PBEsol predicts that the (100) surface plane of La-Ir-Ga compound LaIrGa3 (I4mm, tetragonal) (4.3 Å film) (remark: doubtful) has a density of states within about 0.2 eV of the Fermi level of 0.986 states/eV per atom.
optB88-vdW gives the Ta-Mo-Rh-Co compound TaMoRhCo (Fmmm, orthorhombic) a volume of 14.4 Å³ per atom.